Calculated properties

Task: estimate the r²SCAN result for Ni₄Au₂Si₇ [#12].
Answer: theoretical density 7.65 g/cm³, E_hull (compound itself excluded from the hull) -3 meV per atom, E_coh per atom 4.81 eV per atom and DOS at the Fermi level 0.14 per eV per atom

Q: What does r²SCAN give for Zr₃CoAs₂ [#62]?
A: The theoretical density is 7.43 g/cm³, the E_hull (compound itself excluded from the hull) is 38 meV per atom, the E_coh per atom is 5.56 eV per atom and the DOS at the Fermi level is 0.53 per eV per atom.

Task: estimate the r²SCAN result for ThRh₂Si₂ [#139].
Answer: theoretical density 9.62 g/cm³, E_hull (compound itself excluded from the hull) -62 meV per atom, E_coh per atom 6.37 eV per atom and DOS at the Fermi level 0.54 per eV per atom

Q: What does r2SCAN+rVV10 give for LiSc₃Te₄ [#139]?
A: The theoretical density is 5.39 g/cm³, the E_hull (compound itself excluded from the hull) is 40 meV per atom, the E_coh per atom is 4.38 eV per atom and the DOS at the Fermi level is 0.52 per eV per atom.

Q: What does r²SCAN give for Er₂RhAl₄Ge₂ [#139]?
A: The theoretical density is 6.82 g/cm³, the E_hull (compound itself excluded from the hull) is -40 meV per atom and the DOS at the Fermi level is 0.21 per eV per atom.

Q: What does r²SCAN give for Nd₂NCl₂F [#72]?
A: The theoretical density is 5.63 g/cm³ and the E_hull (compound itself excluded from the hull) is -28 meV per atom.

Q: What does r²SCAN give for CaSc₂Au₃ [#123]?
A: The theoretical density is 9.65 g/cm³, the E_hull (compound itself excluded from the hull) is 7 meV per atom, the E_coh per atom is 4.25 eV per atom and the DOS at the Fermi level is 0.60 per eV per atom.

Task: estimate the r2SCAN+D4 result for hexagonal GST124.
Answer: theoretical density 6.29 g/cm³ and E_hull (compound itself excluded from the hull) 12 meV per atom
Measurements on it find a density of 6.467 g/cm³ (stable, layered, calculated from lattice parameters).

Q: What does r²SCAN give for Al₃₁Sn [#221]?
A: The theoretical density is 3.02 g/cm³, the E_hull (compound itself excluded from the hull) is 34 meV per atom and the DOS at the Fermi level is 0.36 per eV per atom.

Q: What does r2SCAN+U give for lithium chromium titanate [#74]?
A: The theoretical density is 3.94 g/cm³ and the E_hull (compound itself excluded from the hull) is -5 meV per atom.

Q: What does r²SCAN give for CoPtBe₂ [#225]?
A: The theoretical density is 11.24 g/cm³, the E_hull (compound itself excluded from the hull) is -50 meV per atom, the E_coh per atom is 5.06 eV per atom and the DOS at the Fermi level is 0.22 per eV per atom.

Q: What does r²SCAN give for HfTaMn [#74]?
A: The theoretical density is 13.25 g/cm³, the E_hull (compound itself excluded from the hull) is 38 meV per atom, the E_coh per atom is 5.91 eV per atom and the DOS at the Fermi level is 0.78 per eV per atom.

Q: What does r²SCAN give for LiSc₂Te₃ [#71]?
A: The theoretical density is 5.19 g/cm³, the E_hull (compound itself excluded from the hull) is 35 meV per atom, the E_coh per atom is 4.09 eV per atom and the DOS at the Fermi level is 0.46 per eV per atom.

Task: estimate the r²SCAN result for Cs₃IO₅ [#129].
Answer: theoretical density 4.99 g/cm³, E_hull (compound itself excluded from the hull) 12 meV per atom and E_coh per atom 3.18 eV per atom

Q: What does r2SCAN+rVV10 give for Bi₄Sb₃Te [#6]?
A: The theoretical density is 8.43 g/cm³, the E_hull (compound itself excluded from the hull) is 56 meV per atom, the E_coh per atom is 2.62 eV per atom and the DOS at the Fermi level is 0.54 per eV per atom.

Task: estimate the r2SCAN+rVV10 result for ScSn₃ [#221].
Answer: theoretical density 6.96 g/cm³, E_hull (compound itself excluded from the hull) 130 meV per atom, E_coh per atom 3.92 eV per atom and DOS at the Fermi level 0.61 per eV per atom

Task: estimate the r2SCAN+rVV10 result for LuPdGa₂ [#63].
Answer: theoretical density 10.04 g/cm³, E_hull (compound itself excluded from the hull) -32 meV per atom, E_coh per atom 4.61 eV per atom and DOS at the Fermi level 0.34 per eV per atom

Q: What does r²SCAN give for UPtGa5 [P4/mmm]?
A: The theoretical density is 10.09 g/cm³, the E_hull (compound itself excluded from the hull) is -24 meV per atom, the E_coh per atom is 4.16 eV per atom and the DOS at the Fermi level is 0.41 per eV per atom.

Task: estimate the r²SCAN result for LaTaO4 [Cmc21].
Answer: theoretical density 7.76 g/cm³, E_hull (compound itself excluded from the hull) -49 meV per atom and E_coh per atom 7.39 eV per atom

Task: estimate the r²SCAN result for magnesium metaborate [#60].
Answer: theoretical density 2.68 g/cm³, E_hull (compound itself excluded from the hull) 69 meV per atom and E_coh per atom 6.33 eV per atom

Task: estimate the r2SCAN+rVV10 result for Ca₇Bi₃O₂ [#65].
Answer: theoretical density 5.30 g/cm³, E_hull (compound itself excluded from the hull) 114 meV per atom, E_coh per atom 4.10 eV per atom and DOS at the Fermi level 0.32 per eV per atom

Q: What does r²SCAN give for Dy3GaO6 [Cmc21]?
A: The theoretical density is 8.21 g/cm³ and the E_hull (compound itself excluded from the hull) is -2 meV per atom.

Task: estimate the r2SCAN+U result for Sr₃HgV₁₂O₃₂ [#12].
Answer: theoretical density 3.96 g/cm³ and E_hull (compound itself excluded from the hull) 19 meV per atom

Task: estimate the r2SCAN+rVV10 result for Ru₅Rh₇ [#38].
Answer: theoretical density 12.57 g/cm³, E_hull (compound itself excluded from the hull) 17 meV per atom, E_coh per atom 6.17 eV per atom and DOS at the Fermi level 1.16 per eV per atom

Q: What does r²SCAN give for monoclinic ZrO2 [P21/c]?
A: The theoretical density is 5.78 g/cm³, the E_hull (compound itself excluded from the hull) is -364 meV per atom and the E_coh per atom is 7.53 eV per atom.
When it is measured, the density is 5.85 g/cm³ (baddeleyite) and the cohesive energy is 7.562 eV per atom (monoclinic, 0 K).

Task: estimate the r²SCAN result for HfNb₃C₄ [#12].
Answer: theoretical density 9.10 g/cm³, E_hull (compound itself excluded from the hull) 3 meV per atom, E_coh per atom 7.77 eV per atom and DOS at the Fermi level 0.34 per eV per atom

Task: estimate the DFT-LDA result for FeB-type hafnium monoboride [#62].
Answer: theoretical density 12.70 g/cm³, E_hull (compound itself excluded from the hull) 49 meV per atom and DOS at the Fermi level 0.48 per eV per atom
In experiments on it, the density is 12.19 g/cm³ (orthorhombic).

Task: estimate the r²SCAN result for nickel germanide [#221].
Answer: theoretical density 8.63 g/cm³, E_hull (compound itself excluded from the hull) 305 meV per atom, E_coh per atom 4.21 eV per atom and DOS at the Fermi level 0.46 per eV per atom

Q: What does r2SCAN+rVV10 give for wolframite indium tantalate?
A: The theoretical density is 8.29 g/cm³, the E_hull (compound itself excluded from the hull) is -62 meV per atom and the E_coh per atom is 6.38 eV per atom.

Task: estimate the r2SCAN+rVV10 result for Y₂SiSe [#141].
Answer: theoretical density 4.84 g/cm³, E_hull (compound itself excluded from the hull) 17 meV per atom, E_coh per atom 5.60 eV per atom and DOS at the Fermi level 0.14 per eV per atom

Task: estimate the r2SCAN+rVV10 result for BaPt₅ [#191].
Answer: theoretical density 16.12 g/cm³, E_hull (compound itself excluded from the hull) -107 meV per atom, E_coh per atom 6.02 eV per atom and DOS at the Fermi level 0.49 per eV per atom
In the lab, it shows a density of 16.21 g/cm³ (CaCu5 type, X-ray density, X-ray powder diffraction).

Task: estimate the r²SCAN result for Ca3La2Ag3SbF18 [P3].
Answer: theoretical density 5.35 g/cm³, E_hull (compound itself excluded from the hull) 56 meV per atom and E_coh per atom 4.88 eV per atom